r2SCAN+rVV10 gives amorphous Hf–Si–O–N (18.1 at.% Hf, 17.4 at.% Si, 51.6 at.% O and 12.9 at.% N) (remark: a learned potential made the glass) a density (d) of 6.136 g/cc, a modulus of elasticity of 123.854 GPa, an average number of nearest neighbors per cation of 5.047, a mean bond length ⟨d⟩ of 1.940 Å and a formation energy of -2.894 eV/atom.
r2SCAN+rVV10 predicts that amorphous Si–B–Al–Zr–O (21.2 at.% Si, 7.8 at.% B, 4.6 at.% Al, 1.8 at.% Zr and 64.6 at.% O) (remark: a learned potential made the glass) has a density (d) of 2.325 g/cc, a modulus of elasticity of 52.489 GPa, an average number of nearest neighbors per cation of 3.852, a mean bond length ⟨d⟩ of 1.620 Å and a formation energy of -2.913 eV/atom.
r2SCAN+rVV10 predicts that amorphous GeSbTeSe (atomic ratio Ge:Sb:Te:Se = 20:29:44:7) (remark: a learned potential made the glass) has a mass per unit volume of 5.73 g/cc.
r2SCAN+rVV10 gives amorphous In–Ga–W–O (18 at.% In, 11.1 at.% Ga, 6.8 at.% W and 64.1 at.% O) (remark: a learned potential made the glass) a mass per unit volume of 6.41 g/cc.
r2SCAN+rVV10 gives amorphous Ta–Si–O (22 at.% Ta, 7.7 at.% Si and 70.3 at.% O) (remark: a learned potential made the glass) a mass per unit volume of 5.87 g/cc.
r2SCAN+rVV10 predicts that amorphous GeTeSe (atomic ratio Ge:Te:Se = 21:50:29) (remark: a learned potential made the glass) has a mass per unit volume of 4.99 g/cc.
r2SCAN+rVV10 gives amorphous Ga–In–O (37.6 at.% Ga, 2.4 at.% In and 60 at.% O) (remark: a learned potential made the glass) a density (d) of 5.320 g/cc, a modulus of elasticity of 120.649 GPa, an average number of nearest neighbors per cation of 4.692, a mean bond length ⟨d⟩ of 1.911 Å and a formation energy of -1.988 eV/atom.
a learned potential gives amorphous Si–Ta–O (23.3 at.% Si, 8.6 at.% Ta and 68.1 at.% O) a mass per unit volume of 3.506 g/cc, an atomic density of 63.997 atoms/nm³ and a coordination number averaged over all cations of 4.310.
r2SCAN+rVV10 predicts that amorphous In5Se95 (remark: a learned potential made the glass) has a mass per unit volume of 4.35 g/cc.
r2SCAN+rVV10 gives amorphous InGeTe (atomic ratio In:Ge:Te = 5:34:61) (remark: a learned potential made the glass) a density (d) of 5.535 g/cc, a modulus of elasticity of 25.808 GPa, an average coordination number of 2.854, a mean bond length ⟨d⟩ of 2.737 Å and a formation energy of 0.007 eV/atom.
r2SCAN+rVV10 gives amorphous Al–Ge–Zr–O (17.4 at.% Al, 14.5 at.% Ge, 4.3 at.% Zr and 63.8 at.% O) (remark: a learned potential made the glass) a density (d) of 4.124 g/cc, a modulus of elasticity of 123.217 GPa, an average number of nearest neighbors per cation of 4.845, a mean bond length ⟨d⟩ of 1.863 Å and a formation energy of -2.626 eV/atom.
r2SCAN+rVV10 predicts that amorphous Hf–La–O–N (34.8 at.% Hf, 2.6 at.% La, 40.7 at.% O and 21.9 at.% N) (remark: a learned potential made the glass) has a mass per unit volume of 9.66 g/cc.
r2SCAN+rVV10 gives amorphous Hf–Ta–Ba–O (18.2 at.% Hf, 11.1 at.% Ta, 3.3 at.% Ba and 67.4 at.% O) (remark: a learned potential made the glass) a density (d) of 8.494 g/cc, a modulus of elasticity of 118.527 GPa, an average number of nearest neighbors per cation of 6.523, a mean bond length ⟨d⟩ of 2.178 Å and a formation energy of -3.457 eV/atom.
r2SCAN+rVV10 predicts that amorphous Hf–La–O (29.1 at.% Hf, 5.1 at.% La and 65.8 at.% O) (remark: a learned potential made the glass) has a mass per unit volume of 8.94 g/cc.
DFT (r2SCAN) gives amorphous Fe68B12Ni12C8 (remark: a learned potential made the glass) a mass per unit volume of 7.49 g/cc.
r2SCAN+rVV10 predicts that amorphous Al–Zr–O (23.5 at.% Al, 13.8 at.% Zr and 62.8 at.% O) (remark: a learned potential made the glass) has a mass per unit volume of 4.22 g/cc.